First-principles data

We ran r²SCAN on SmNpO₄ in R3̄m and found that its compression modulus is 195 GPa.

We ran r²SCAN on SrNiH₆ in R3̄m and found that its volume per atom is 10 Å3/atom.

When Ti₂TaSi₂ in P4/mbm (double counting: fixed, bands: pbesol, kelvin: 600) is calculated with PBEsol+DMFT at 600 K with a fixed double counting, the magnetic-ion character at the poorer band edge in DMFT, set to 0 if gapless or if a wide band determines the gap is 0.00 %.

When the (101̄) HfZr₅N₆ surface in C2/m is calculated with r²SCAN, the work function is 2.1 eV.